Computed values

compound & space group & case & functional & result \\
\hline
tetragonal Sc$_5$CoNi$_4$ (110) & P4/mmm, No. 123 & 8.8 Å thick film & DFT-r2SCAN & near-Fermi-level density of states (DOS, window half-width ≈ 0.2 eV) 0.568 states/eV per atom; spin polarization near the Fermi level -6.06 %; highest spin magnetic moment among all atomic sites 1.115 μB \\
tetragonal Fe$_2$CoGa & P4/mmm, No. 123 & silicon substitutional on gallium, 1 out of 8 & DFT-PBEsol & near-Fermi-level density of states (DOS, window half-width ≈ 0.4 eV) 0.849 states/eV per atom; spin polarization near the Fermi level -55.04 %; net spin magnetic moment per cell 47.42 μB; highest spin magnetic moment among all atomic sites 2.438 μB \\